Calculated properties

InGaZnO4 (amorphous), O atom (neighbours Zn at 2.03 Å (which has 5 O), In at 2.16 Å (5 O), Zn at 2.17 Å (5 O), In at 2.27 Å (5 O); 2.69 Å from the defect) at interstitial H (charge -1; as H on metal; nearest metals In at 1.9 Å, In at 2.0 Å, Zn at 3.3 Å, Zn at 3.3 Å and Ga at 3.3 Å) | r²SCAN (remark: not checked against measurements; a learned potential made the glass; usually not the lowest form at this charge; without the cell's charged background, about 0.2 eV higher per unit of positive charge; with the core hole its sign may differ) | initial-state O 1s binding-energy shift (relative to its element's mean in the defect-free film) -0.52 eV | initial-state O 1s binding-energy shift (relative to the same atom without the defect) -0.81 eV